Relaxed structures from a DFT study of Te on P's site at the P core of the Lomer edge dislocation in GaP (F-43m)

They can include metastable forms and reference structures, such as a clean host or a free molecule. Learned potentials proposed many of the starting structures, and made any amorphous part.

The defect in the dipole's cell (Ga280P279Te, charge +1), relaxed in r2SCAN:
560
Lattice="19.1433 -19.3605 -1.9294 19.1434 19.3605 1.9258 0 0 15.4207" pbc="T T T"
Ga 19.183 -17.305 -0.002
P 17.383 -15.865 -0.002
P 21.189 -15.92 -0.002
Ga 19.656 -11.773 -0.002
Ga 23.492 -11.808 -0.002
Ga 15.909 -11.67 -0.002
Ga 12.142 -11.481 -0.001
P 25.491 -10.461 -0.003
P 21.591 -10.391 -0.003
P 14.082 -10.254 -0.002
P 17.819 -10.337 -0.002
P 10.207 -10.239 -0.001
Ga 8.295 -6.407 -0.001
Ga 12.119 -6.406 -0.001
Ga 15.873 -6.302 -0.002
Ga 19.59 -6.222 -0.002
Ga 23.444 -6.215 -0.003
Ga 27.375 -6.136 -0.003
Ga 31.326 -6.135 -0.003
P 10.207 -5.155 -0.001
P 6.458 -5.02 -0.001
P 13.955 -5.02 -0.001
P 17.659 -4.836 -0.002
P 21.467 -4.829 -0.002
P 25.351 -4.778 -0.004
P 33.35 -4.778 -0.004
P 29.35 -4.665 -0.003
Ga 8.996 -1.186 -0.001
Ga 11.417 -1.186 -0.001
Ga 5.326 -0.789 -0.001
Ga 15.087 -0.788 -0.002
Ga 1.473 -0.715 -0.001
Ga 18.941 -0.715 -0.002
Ga 22.82 -0.676 -0.003
Ga 35.881 -0.676 -0.004
Ga 26.757 -0.613 -0.013
Ga 31.944 -0.612 -0.013
P 18.79 -18.647 1.926
Ga 21.398 -14.554 1.926
Ga 17.589 -14.507 1.929
P 23.405 -13.203 1.925
P 19.544 -13.139 1.926
P 15.834 -12.998 1.925
Ga 14.072 -8.955 1.926
Ga 17.823 -8.996 1.926
Ga 21.596 -9.001 1.925
Ga 25.482 -9.031 1.925
Ga 10.207 -8.95 1.934
P 8.271 -7.698 1.927
P 12.143 -7.698 1.927
P 15.951 -7.619 1.925
P 19.689 -7.591 1.925
P 23.528 -7.617 1.925
P 27.416 -7.569 1.925
Ga 10.207 -3.876 1.927
Ga 6.577 -3.711 1.926
Ga 13.837 -3.711 1.926
Ga 17.463 -3.479 1.925
Ga 21.279 -3.456 1.925
Ga 25.212 -3.385 1.925
Ga 33.489 -3.385 1.925
Ga 29.35 -3.239 1.925
P 8.451 -2.424 1.926
P 11.963 -2.425 1.927
P 4.918 -2.125 1.927
P 15.496 -2.125 1.926
P 19.283 -2.063 1.926
P 23.14 -2.036 1.925
P 35.561 -2.036 1.924
P 27.145 -1.941 1.925
P 31.555 -1.94 1.925
Ga 7.86 1.832 1.927
Ga 12.553 1.832 1.926
Ga 3.891 2.012 1.927
Ga 16.524 2.012 1.925
Ga 20.375 2.056 1.925
Ga 24.138 2.113 1.925
Ga 34.564 2.114 1.924
Ga 27.574 2.392 1.925
Ga 31.128 2.395 1.925
P 10.207 2.984 1.927
P 5.991 3.33 1.927
P 14.423 3.33 1.926
P 18.368 3.44 1.926
P 22.175 3.494 1.926
P 25.742 3.756 1.925
P 32.96 3.758 1.924
Te 29.35 4.202 1.925
Ga 8.268 7.411 1.927
Ga 12.147 7.411 1.926
Ga 16.066 7.552 1.926
Ga 19.902 7.587 1.926
Ga 23.649 7.69 1.925
Ga 27.416 7.879 1.925
P 10.207 8.878 1.927
P 14.067 8.9 1.926
P 17.966 8.969 1.926
P 21.739 9.023 1.925
P 25.476 9.106 1.925
Ga 16.113 13.145 1.926
Ga 19.967 13.138 1.926
Ga 23.684 13.058 1.925
P 18.09 14.531 1.926
P 21.898 14.524 1.926
Ga 19.174 -17.303 3.854
P 17.368 -15.869 3.854
P 21.185 -15.921 3.853
Ga 19.659 -11.772 3.854
Ga 23.493 -11.808 3.853
Ga 15.912 -11.668 3.855
Ga 12.172 -11.461 3.886
P 25.491 -10.461 3.853
P 21.593 -10.39 3.853
P 17.823 -10.337 3.853
P 10.207 -10.246 3.859
P 14.101 -10.233 3.865
Ga 8.294 -6.406 3.856
Ga 12.12 -6.405 3.855
Ga 15.873 -6.303 3.853
Ga 19.59 -6.222 3.853
Ga 23.444 -6.215 3.853
Ga 27.375 -6.135 3.853
Ga 31.326 -6.135 3.852
P 10.207 -5.155 3.854
P 6.458 -5.019 3.854
P 13.956 -5.019 3.854
P 17.659 -4.836 3.853
P 21.467 -4.829 3.853
P 25.351 -4.778 3.853
P 33.35 -4.778 3.853
P 29.35 -4.665 3.853
Ga 8.996 -1.185 3.853
Ga 11.417 -1.186 3.854
Ga 5.326 -0.788 3.855
Ga 15.087 -0.788 3.853
Ga 1.473 -0.714 3.855
Ga 18.941 -0.714 3.853
Ga 22.82 -0.676 3.853
Ga 35.881 -0.676 3.852
Ga 26.756 -0.612 3.863
Ga 31.944 -0.612 3.862
P 7.425 0.517 3.854
P 12.988 0.517 3.853
P 3.52 0.667 3.855
P 16.894 0.667 3.853
P 20.767 0.713 3.853
P 24.65 0.782 3.853
P 34.051 0.783 3.851
P 28.23 1.251 3.878
P 30.475 1.254 3.879
Ga 10.207 4.449 3.854
Ga 6.151 4.712 3.855
Ga 14.263 4.712 3.854
Ga 18.16 4.806 3.854
Ga 21.97 4.853 3.856
Ga 25.655 5.079 3.863
Ga 33.047 5.081 3.863
P 8.247 5.967 3.854
P 12.167 5.967 3.854
P 16.152 6.157 3.854
P 20.014 6.221 3.854
P 23.724 6.362 3.852
P 27.372 6.618 3.877
P 31.329 6.619 3.876
Ga 10.207 10.32 3.854
Ga 14.076 10.33 3.854
Ga 17.962 10.359 3.854
Ga 21.734 10.365 3.853
Ga 25.486 10.405 3.853
P 16.029 11.743 3.854
P 23.606 11.742 3.852
P 12.142 11.791 3.854
P 19.868 11.769 3.853
Ga 18.278 15.905 3.853
Ga 22.094 15.881 3.853
P 20.274 17.298 3.853
Ga 29.351 5.561 4.114
P 18.789 -18.648 5.781
Ga 21.398 -14.554 5.781
Ga 17.587 -14.508 5.782
P 23.405 -13.204 5.78
P 19.544 -13.14 5.781
P 15.839 -12.994 5.782
Ga 17.825 -8.995 5.781
Ga 21.597 -9.001 5.781
Ga 25.482 -9.031 5.78
Ga 10.207 -8.949 5.787
Ga 14.079 -8.944 5.792
P 8.27 -7.696 5.784
P 12.143 -7.696 5.783
P 15.957 -7.611 5.785
P 19.691 -7.591 5.78
P 23.529 -7.617 5.78
P 27.416 -7.569 5.78
Ga 10.207 -3.874 5.781
Ga 6.577 -3.71 5.782
Ga 13.837 -3.71 5.781
Ga 17.464 -3.478 5.779
Ga 21.279 -3.455 5.781
Ga 25.211 -3.386 5.784
Ga 33.49 -3.386 5.783
Ga 29.35 -3.24 5.782
P 8.451 -2.423 5.781
P 11.963 -2.424 5.781
P 4.917 -2.125 5.782
P 15.496 -2.124 5.781
P 19.284 -2.062 5.78
P 23.14 -2.036 5.781
P 35.56 -2.036 5.78
P 27.144 -1.946 5.789
P 31.557 -1.946 5.789
Ga 7.859 1.832 5.782
Ga 12.555 1.832 5.781
Ga 3.887 2.012 5.783
Ga 16.527 2.012 5.781
Ga 20.384 2.057 5.781
Ga 24.163 2.112 5.783
Ga 34.539 2.113 5.782
Ga 27.686 2.564 5.79
Ga 31.017 2.567 5.791
P 10.207 2.983 5.782
P 5.989 3.33 5.782
P 14.425 3.329 5.782
P 18.373 3.44 5.781
P 22.19 3.491 5.782
P 25.751 3.765 5.788
P 32.951 3.766 5.787
P 29.351 4.098 5.843
Ga 8.268 7.411 5.782
Ga 12.146 7.411 5.782
Ga 16.065 7.552 5.782
Ga 19.9 7.588 5.782
Ga 23.646 7.691 5.782
Ga 27.386 7.899 5.812
P 10.207 8.878 5.782
P 14.066 8.9 5.782
P 17.964 8.97 5.782
P 21.735 9.023 5.78
P 25.457 9.127 5.792
Ga 16.113 13.145 5.782
Ga 19.967 13.138 5.781
Ga 23.685 13.058 5.78
P 18.09 14.531 5.781
P 21.898 14.524 5.78
Ga 19.173 -17.302 7.708
P 17.368 -15.869 7.708
P 21.184 -15.921 7.708
Ga 19.657 -11.773 7.708
Ga 23.492 -11.808 7.708
Ga 15.912 -11.665 7.709
Ga 12.151 -11.492 7.709
P 25.491 -10.461 7.708
P 21.592 -10.391 7.708
P 14.083 -10.252 7.709
P 17.822 -10.335 7.709
P 10.207 -10.249 7.709
Ga 8.294 -6.402 7.709
Ga 12.119 -6.402 7.709
Ga 15.878 -6.294 7.709
Ga 19.591 -6.221 7.708
Ga 23.445 -6.215 7.709
Ga 27.376 -6.135 7.708
Ga 31.325 -6.135 7.708
P 10.207 -5.152 7.709
P 6.457 -5.017 7.71
P 13.957 -5.017 7.709
P 17.663 -4.83 7.708
P 21.468 -4.829 7.708
P 25.351 -4.779 7.71
P 33.35 -4.78 7.71
P 29.35 -4.664 7.71
Ga 8.996 -1.186 7.709
Ga 11.417 -1.186 7.71
Ga 5.325 -0.788 7.71
Ga 15.088 -0.788 7.709
Ga 1.472 -0.714 7.71
Ga 18.942 -0.714 7.709
Ga 22.823 -0.674 7.709
Ga 35.878 -0.674 7.708
Ga 26.77 -0.586 7.71
Ga 31.931 -0.586 7.709
P 7.425 0.517 7.71
P 12.988 0.517 7.709
P 3.519 0.667 7.71
P 16.894 0.667 7.708
P 20.769 0.713 7.708
P 24.653 0.781 7.709
P 34.049 0.782 7.708
P 28.23 1.281 7.709
P 30.473 1.283 7.709
Ga 10.207 4.449 7.709
Ga 6.151 4.712 7.71
Ga 14.263 4.712 7.709
Ga 18.16 4.806 7.709
Ga 21.971 4.852 7.709
Ga 25.655 5.096 7.714
Ga 33.047 5.097 7.713
Ga 29.351 5.382 7.743
P 8.247 5.967 7.709
P 12.167 5.967 7.709
P 16.152 6.156 7.709
P 20.014 6.22 7.709
P 23.719 6.366 7.709
P 27.413 6.577 7.712
P 31.288 6.578 7.712
Ga 10.207 10.32 7.709
Ga 14.075 10.33 7.709
Ga 17.961 10.359 7.709
Ga 21.733 10.366 7.708
Ga 25.479 10.416 7.719
P 16.029 11.743 7.709
P 23.6 11.749 7.712
P 12.141 11.791 7.71
P 19.867 11.769 7.708
Ga 18.278 15.905 7.709
Ga 22.093 15.882 7.707
P 20.273 17.298 7.708
P 18.788 -18.647 9.636
Ga 21.398 -14.554 9.635
Ga 17.587 -14.508 9.635
P 23.405 -13.204 9.635
P 19.544 -13.14 9.636
P 15.839 -12.994 9.635
Ga 17.825 -8.995 9.636
Ga 21.596 -9.002 9.635
Ga 25.482 -9.031 9.635
Ga 10.207 -8.949 9.632
Ga 14.078 -8.944 9.625
P 8.27 -7.696 9.635
P 12.143 -7.696 9.635
P 15.957 -7.611 9.633
P 19.691 -7.591 9.636
P 23.528 -7.618 9.635
P 27.416 -7.57 9.635
Ga 10.207 -3.874 9.638
Ga 6.577 -3.71 9.637
Ga 13.837 -3.71 9.637
Ga 17.464 -3.478 9.637
Ga 21.28 -3.455 9.636
Ga 25.216 -3.38 9.635
Ga 33.485 -3.38 9.635
Ga 29.351 -3.232 9.635
P 8.451 -2.423 9.637
P 11.963 -2.424 9.638
P 4.917 -2.124 9.638
P 15.496 -2.124 9.637
P 19.285 -2.062 9.637
P 23.141 -2.036 9.636
P 35.56 -2.035 9.635
P 27.148 -1.935 9.635
P 31.553 -1.935 9.635
Ga 7.859 1.832 9.637
Ga 12.555 1.832 9.637
Ga 3.887 2.013 9.638
Ga 16.527 2.013 9.636
Ga 20.385 2.058 9.636
Ga 24.167 2.116 9.636
Ga 34.535 2.117 9.634
Ga 27.695 2.567 9.635
Ga 31.007 2.568 9.635
P 10.207 2.983 9.637
P 5.989 3.33 9.637
P 14.425 3.329 9.637
P 18.373 3.44 9.636
P 22.19 3.491 9.636
P 25.756 3.766 9.635
P 32.947 3.768 9.635
P 29.351 4.108 9.635
Ga 8.268 7.411 9.637
Ga 12.146 7.411 9.637
Ga 16.065 7.552 9.636
Ga 19.901 7.587 9.636
Ga 23.646 7.695 9.635
Ga 27.407 7.868 9.635
P 10.207 8.878 9.637
P 14.066 8.899 9.637
P 17.965 8.969 9.636
P 21.735 9.025 9.636
P 25.474 9.108 9.635
Ga 16.113 13.145 9.638
Ga 19.966 13.139 9.636
Ga 23.679 13.066 9.636
P 18.089 14.532 9.636
P 21.894 14.53 9.636
Ga 12.172 -11.461 11.532
Ga 29.351 5.382 11.528
Ga 19.174 -17.302 11.563
P 17.368 -15.869 11.563
P 21.185 -15.921 11.563
Ga 19.659 -11.772 11.562
Ga 23.493 -11.808 11.563
Ga 15.912 -11.668 11.562
P 25.491 -10.461 11.563
P 21.593 -10.39 11.563
P 17.822 -10.337 11.564
P 10.207 -10.246 11.56
P 14.101 -10.233 11.553
Ga 8.294 -6.406 11.563
Ga 12.12 -6.405 11.563
Ga 15.873 -6.303 11.564
Ga 19.59 -6.222 11.564
Ga 23.444 -6.216 11.562
Ga 27.376 -6.135 11.562
Ga 31.326 -6.135 11.562
P 10.207 -5.155 11.565
P 6.458 -5.019 11.565
P 13.956 -5.019 11.564
P 17.659 -4.836 11.564
P 21.467 -4.829 11.563
P 25.35 -4.78 11.56
P 33.35 -4.78 11.56
P 29.35 -4.665 11.561
Ga 8.996 -1.185 11.565
Ga 11.417 -1.185 11.565
Ga 5.325 -0.788 11.565
Ga 15.088 -0.788 11.564
Ga 1.472 -0.713 11.566
Ga 18.942 -0.713 11.564
Ga 22.823 -0.674 11.562
Ga 35.878 -0.673 11.561
Ga 26.77 -0.586 11.561
Ga 31.931 -0.586 11.56
P 7.425 0.517 11.565
P 12.989 0.517 11.564
P 3.519 0.667 11.566
P 16.894 0.667 11.564
P 20.769 0.713 11.563
P 24.653 0.781 11.562
P 34.049 0.782 11.561
P 28.23 1.281 11.561
P 30.473 1.283 11.561
Ga 10.207 4.449 11.564
Ga 6.151 4.712 11.565
Ga 14.263 4.712 11.564
Ga 18.16 4.806 11.564
Ga 21.971 4.852 11.562
Ga 25.655 5.096 11.557
Ga 33.047 5.097 11.556
P 8.247 5.967 11.565
P 12.167 5.967 11.564
P 16.152 6.156 11.564
P 20.014 6.22 11.564
P 23.719 6.366 11.562
P 27.413 6.577 11.558
P 31.288 6.578 11.558
Ga 10.207 10.32 11.564
Ga 14.075 10.329 11.564
Ga 17.961 10.358 11.564
Ga 21.733 10.366 11.563
Ga 25.479 10.415 11.552
P 16.029 11.742 11.564
P 23.6 11.749 11.559
P 12.141 11.791 11.564
P 19.867 11.769 11.564
Ga 18.277 15.906 11.564
Ga 22.093 15.883 11.565
P 20.272 17.299 11.564
P 29.351 4.099 13.428
P 18.79 -18.648 13.491
Ga 21.398 -14.554 13.49
Ga 17.589 -14.507 13.488
P 23.405 -13.203 13.49
P 19.544 -13.139 13.49
P 15.834 -12.998 13.493
Ga 14.072 -8.955 13.491
Ga 17.823 -8.996 13.492
Ga 21.596 -9.001 13.491
Ga 25.482 -9.031 13.49
Ga 10.207 -8.95 13.485
P 8.271 -7.698 13.491
P 12.143 -7.698 13.491
P 15.951 -7.619 13.493
P 19.689 -7.591 13.491
P 23.528 -7.617 13.49
P 27.416 -7.569 13.49
Ga 10.207 -3.876 13.492
Ga 6.577 -3.711 13.492
Ga 13.837 -3.711 13.492
Ga 17.463 -3.479 13.491
Ga 21.279 -3.455 13.491
Ga 25.211 -3.387 13.487
Ga 33.49 -3.387 13.487
Ga 29.35 -3.24 13.489
P 8.451 -2.424 13.492
P 11.963 -2.425 13.492
P 4.918 -2.125 13.493
P 15.496 -2.125 13.491
P 19.283 -2.063 13.491
P 23.14 -2.036 13.49
P 35.561 -2.036 13.489
P 27.144 -1.946 13.482
P 31.557 -1.946 13.481
Ga 7.859 1.832 13.492
Ga 12.555 1.832 13.492
Ga 3.887 2.013 13.493
Ga 16.527 2.013 13.491
Ga 20.384 2.058 13.491
Ga 24.163 2.112 13.488
Ga 34.538 2.113 13.487
Ga 27.686 2.565 13.48
Ga 31.017 2.567 13.479
P 10.207 2.983 13.492
P 5.989 3.33 13.492
P 14.425 3.33 13.492
P 18.373 3.44 13.491
P 22.19 3.491 13.49
P 25.751 3.765 13.483
P 32.951 3.767 13.482
Ga 8.268 7.411 13.492
Ga 12.146 7.411 13.492
Ga 16.065 7.552 13.491
Ga 19.9 7.588 13.49
Ga 23.646 7.691 13.489
Ga 27.385 7.899 13.458
P 10.207 8.878 13.492
P 14.066 8.9 13.492
P 17.965 8.969 13.492
P 21.735 9.023 13.491
P 25.457 9.127 13.479
Ga 16.114 13.145 13.491
Ga 19.967 13.138 13.492
Ga 23.685 13.058 13.491
P 18.09 14.531 13.492
P 21.898 14.524 13.492
Ga 29.351 5.561 15.157
P 7.425 0.517 15.42
P 12.988 0.517 15.419
P 3.52 0.667 15.421
P 16.894 0.667 15.419
P 20.767 0.713 15.418
P 24.651 0.782 15.419
P 34.051 0.783 15.417
P 28.229 1.252 15.392
P 30.475 1.255 15.392
Ga 10.207 4.449 15.42
Ga 6.151 4.713 15.42
Ga 14.263 4.712 15.419
Ga 18.16 4.806 15.418
Ga 21.97 4.853 15.416
Ga 25.655 5.079 15.407
Ga 33.047 5.081 15.407
P 8.247 5.967 15.42
P 12.167 5.967 15.42
P 16.152 6.157 15.419
P 20.014 6.221 15.418
P 23.724 6.362 15.419
P 27.372 6.618 15.394
P 31.33 6.62 15.393
Ga 10.207 10.32 15.42
Ga 14.076 10.33 15.419
Ga 17.962 10.359 15.419
Ga 21.734 10.365 15.419
Ga 25.486 10.405 15.418
P 16.029 11.743 15.419
P 23.606 11.742 15.419
P 12.141 11.791 15.419
P 19.868 11.769 15.419
Ga 18.278 15.906 15.419
Ga 22.094 15.881 15.419
P 20.274 17.298 15.418
